Q: What does LDA give for tantalum tin selenide (TaSnSe4) (P2/m, monoclinic)?
A: The density of states N(E) averaged over approximately EF ± 0.2 eV is 0.449 states/eV per atom.

Task: estimate the HSE result for PbTiO2S (P4/mmm).
Answer: theoretical band gap 0.87 eV